Computed values

Crystal  Space group  Method  Remark  Result
Ga₄In₃AlO₁₂  P3̄m1  PBEsol  doubtful: it includes the strain energy of another functional's geometry  energy of mixing from InGaO3 and AlGaO3 in the P63/mmc structure 16.64 meV/atom
PdPtFe₂  I4/mmm  EAM (force field)  -  volume 13.0 Å³ per atom